Calculated properties

amorphous InGaZnO4 of low density (5.53 g/cm³), O atom (bonded to 1 In, 1 Ga and 1 Zn; to 2 In, 1 Ga and 1 Zn without the defect; 2.19 Å from the defect) at an O vacancy holding one H (charge +1; as H on metal; the missing O was bonded to 2 In and 1 Ga; nearest metals In at 2.1 Å, In at 2.2 Å, Ga at 2.9 Å, Zn at 3.8 Å and Zn at 4.1 Å) / LAK on r2SCAN geometries (remark: such values missed their lab check; a learned potential made the glass) / electric quadrupole coupling constant C_Q of the O-17 nucleus: 4.08 MHz